Simulation summary

## Ta2Nb3N5 [P-6m2]
DFT-PBEsol results
density of states within about 0.2 eV of the Fermi energy: 0.089 states/eV per atom
VRH shear modulus G: 239.7 GPa
Young's modulus E in the Hill approximation: 584.9 GPa
elastic constant C11: 631.6 GPa
elastic constant C12: 218.0 GPa
elastic constant C13: 153.5 GPa

## MgCdZn2Se2S2 [C2]
CAM-B3LYP results
VRH shear modulus G: 26.97 GPa
Young's modulus E in the Hill approximation: 70.79 GPa
highest Γ-point phonon frequency of the simulation cell: 349.8 cm-1
energy of mixing ΔE_mix (reference states: MgCdZn2Se4 and MgCdZn2S4, both in space group I-42m): 5.141 meV per atom
Poisson's ratio (Voigt–Reuss–Hill average): 0.312
polycrystalline longitudinal sound velocity: 4.790 km/s

## CdBe3S3Se [Pmm2], uniaxially strained by -3% along [100]
hybrid DFT (HSE06) results
remark: without LO-TO splitting
highest Γ-point phonon frequency: 637 cm-1

## rock-salt InSe [Fm-3m], biaxial ε∥ = +1.5%, (001) plane
optB88-vdW results
theoretical Eg: 0.00 eV
lab value: unstrained InSe (phase not stated): band gap = 1.32 eV (0 K)